First-principles data

We ran r2SCAN on RhAgTl2F6 in #225 and found that its formation energy from the elements is -1.80 eV/atom.

When Ir3Mg in #65 is calculated with r2SCAN, the formation energy from the elements is -0.22 eV/atom.

We ran r2SCAN+rVV10 on SnRbSeS2 in #2 and found that its formation energy from the elements is -0.82 eV/atom.

We ran r2SCAN on AuKF5 in #2 and found that its formation energy from the elements is -1.79 eV/atom.

When PuCaBaO6 in #163 is calculated with r2SCAN, the formation energy from the elements is -2.61 eV/atom.

We ran r2SCAN on ordered Rb0.5Na0.5BH4 in #156 and found that its formation energy from the elements is -0.41 eV/atom.

When Mg2AlO5B in #55 is calculated with r2SCAN, the formation energy from the elements is -3.02 eV/atom.

When RbAcMgSe3 in P21/m is calculated with r2SCAN+rVV10, the formation energy from the elements is -1.81 eV/atom.

When K2NiTe2 in Immm is calculated with r2SCAN+rVV10, the formation energy from the elements is -0.78 eV/atom.

We ran r2SCAN+rVV10 on Sn2MnSbTe5 in #36 and found that its formation energy from the elements is -0.22 eV/atom.

We ran r2SCAN+rVV10 on BiPd2Te3 in P-3m1 and found that its formation energy from the elements is -0.33 eV/atom.

When Ga2Rh4Y3 in #12 is calculated with r2SCAN, the formation energy from the elements is -0.86 eV/atom.